First-principles data

## orthorhombic Na2PtS2 (Immm)
rev-vdW-DF2 results
remark: doubtful
electron effective mass: 0.40 m_e

## monoclinic MgSn3O4 (C2/m)
MVS results
remark: doubtful
electron effective mass: 0.77 m_e